Relaxed structures from a DFT study of the reaction Pt(CH3)3(Cp)* → Pt(cyclo[CCHCHCHCH])(CH3)3* + H* on Si-terminated PtSi(011) (axes b < a < c) precovered with 3.8 CH3 per nm²

They can include metastable forms and reference structures, such as a clean host or a free molecule. Learned potentials proposed many of the starting structures, and made any amorphous part.

A slab (C6H18Pt48Si48), relaxed in rev-vdW-DF2 with the first 48 atoms held:
120
Lattice="13.2958 0 0 -5.9615 11.8844 0 0 0 27.5" pbc="T T F"
Si 6.135 1.099 6
Si 12.101 1.52 6
Si 1.321 4.07 6
Si 7.286 4.491 6
Si -3.494 7.041 6
Si 2.472 7.462 6
Si 4.988 10.012 6
Si -2.342 10.433 6
Pt 3.877 0.831 6.859
Pt 8.06 2.352 6.859
Pt -0.938 3.802 6.859
Pt 3.245 5.323 6.859
Pt 7.544 6.773 6.859
Pt -1.569 8.294 6.859
Pt 2.729 9.744 6.859
Pt 6.912 11.265 6.859
Pt 10.164 0.376 7.21
Pt 1.167 1.826 7.21
Pt 5.35 3.347 7.21
Pt 9.648 4.797 7.21
Pt 0.535 6.318 7.21
Pt 4.834 7.768 7.21
Pt -4.279 9.289 7.21
Pt 0.019 10.739 7.21
Si 7.906 0.108 8.069
Si 10.422 2.658 8.069
Si 3.091 3.079 8.069
Si 5.607 5.629 8.069
Si -1.723 6.051 8.069
Si 0.793 8.601 8.069
Si 6.758 9.022 8.069
Si -4.021 11.572 8.069
Si 4.608 0.151 9.099
Si 7.124 2.701 9.099
Si -0.206 3.122 9.099
Si 2.31 5.672 9.099
Si 8.275 6.093 9.099
Si -2.505 8.643 9.099
Si 3.461 9.065 9.099
Si 5.977 11.615 9.099
Pt 0.567 0.984 9.958
Pt 4.866 2.433 9.958
Pt 9.049 3.955 9.958
Pt 0.051 5.405 9.958
Pt 4.234 6.926 9.958
Pt 8.533 8.376 9.958
Pt -0.58 9.897 9.958
Pt 3.719 11.347 9.958
Pt 6.937 0.474 10.27
Pt 11.176 1.964 10.257
Pt 2.126 3.446 10.267
Pt 6.366 4.928 10.265
Pt -2.682 6.409 10.258
Pt 1.555 7.902 10.269
Pt 5.791 9.386 10.264
Pt -3.26 10.871 10.264
Si 2.852 1.299 11.082
Si 8.937 1.645 11.115
Si -1.975 4.266 11.125
Si 4.123 4.617 11.077
Si 6.514 7.241 11.071
Si -0.681 7.566 11.095
Si 1.7 10.213 11.084
Si 7.792 10.558 11.074
Si -0.434 1.2 12.301
Si 5.523 1.618 12.307
Si 8.029 4.167 12.278
Si 0.688 4.596 12.289
Si 3.211 7.134 12.3
Si 9.157 7.577 12.294
Si -1.59 10.11 12.294
Si 4.362 10.531 12.285
Pt 10.524 0.956 13.025
Pt 5.681 3.93 13.045
Pt 9.995 5.389 13.031
Pt 1.547 2.39 13.052
Pt 7.207 6.344 13.147
Pt 0.88 6.902 13.096
Pt 5.193 8.33 13.059
Pt -3.939 9.876 13.061
Pt 0.395 11.302 13.073
Pt 3.564 0.4 13.162
Pt 7.823 1.891 13.212
Pt -1.253 3.37 13.207
Pt 3.002 4.844 13.153
Pt -1.818 7.817 13.157
Pt 2.415 9.321 13.169
Pt 6.674 10.778 13.151
Si 1.285 0.15 14.126
Si 3.799 2.701 14.132
Si 4.943 6.09 14.131
Si 7.452 8.64 14.127
Si 0.141 9.058 14.132
Si 2.661 11.627 14.127
Si 9.758 3.124 14.162
Si -1.03 5.665 14.154
C 0.863 0.374 15.951
H -0.131 0.839 16.039
C 4.154 2.461 15.977
C 4.572 6.298 15.969
C 7.792 8.407 15.977
C -0.26 9.2 15.97
C 3.044 11.448 15.966
H 3.552 6.692 16.099
H -1.139 9.845 16.115
H 3.752 10.622 16.13
H 5.226 2.62 16.17
H 7.804 7.34 16.242
H 8.771 8.838 16.233
H 9.45 0.499 16.337
H 3.892 1.443 16.297
H 1.598 1.03 16.439
H 5.284 7.003 16.423
H -0.475 8.202 16.381
H 4.649 5.331 16.488
H 0.593 9.633 16.513
H 2.121 11.247 16.529
H -5.113 11.287 16.468
H 3.569 3.181 16.568
H 7.011 8.914 16.566
